Simulation summary

formula; symmetry; method; E_form [eV atom⁻¹]
Ca2Au3Ga4Ge; P-4m2; r2SCAN meta-GGA; -0.5